Simulation summary

LAK ΔSCF on r2SCAN geometries run on W(110)/a-HfO2/W(110) MIM structure with 6.2 added oxygen atoms per nm², W atom (bonded to 1 H at 1.89 Å, 1 O at 2.33 Å and 6 W at 2.67 to 3.22 Å; bonded to the added H; in the electrode's outer plane) at H on O's site (1.3 Å outside the electrode's outer plane) in a stack (remark: atoms' shifts narrowly missed their lab check; one small model of the interface; the stack has a lower, rebuilt form) finished: Fermi-level-referenced W 4f7/2 binding energy (calibrated with one measured line) = 31.21 eV, ΔBE of W 4f (reference: mean line inside the electrode, defect absent) = 0.05 eV
PBEsol ΔSCF on r2SCAN+rVV10 geometries run on W(110), with half a layer of O in threefold hollows (2×1), surface W atom (bonded to H, O and 10 W; 1.2 Å below the adsorbate-free surface's top heavy atom) beside the adsorbed product of the step SiH3(NiPr2) → SiH3* + NiPr2*, coverage 0.88 per nm² (remark: its lab check passed, but had no case like this; the product may have lower forms) finished: W 4f7/2 core-level binding energy relative to E_F (calibrated against one experimental peak) = 31.42 eV, W 4f7/2 binding energy shift relative to the substrate peak = 0.03 eV
PBEsol ΔSCF on r2SCAN geometries run on W(001)/o-Hf0.5Zr0.5O2/W(001) capacitor with an excess of 6.0 O/nm², W atom (bonded to 1 O at 2.29 Å and 11 W at 2.72 to 3.32 Å; 2.9 Å from the defect's centre; 1.4 Å into the electrode from the electrode's outer plane that the polarization points towards) at a W vacancy (in the electrode's outer plane that the polarization points towards) in a stack (remark: atoms' shifts narrowly missed their lab check; one small model of the interface; the stack has a lower, rebuilt form; includes a wider rearrangement of the stack; atoms move off their sites) finished: Fermi-level-referenced W 4f7/2 binding energy (calibrated with one measured line) = 31.26 eV, ΔBE of W 4f (reference: mean line inside the electrode, defect absent) = 0.21 eV, initial-state W 4f CLS vs. the mean electrode-interior line without the defect = 0.28 eV, W 4f CLS, final-state part (ref. electrode interior mean, no defect) = -0.07 eV
r2SCAN ΔSCF on r2SCAN+rVV10 geometries run on TiSi2(001) (Strukturbericht C54, clean surface), W atom (bonded to 4 N, and to 2 Si of the surface) of intact adsorbed W(NtBu)2(NMe2)2, coverage = 0.64/nm2 (remark: its lab check passed, but had no case like this; the thin slab distorts; the surface is metastable, as it has a lower form; partly dissociated, with a bond stretched by over 18%; its calibration, in a metal, may not carry over; a bond of the surface opens; less sure for a transition metal in a compound) finished: W 4f7/2 core-level binding energy relative to E_F (calibrated against one experimental peak) = 32.06 eV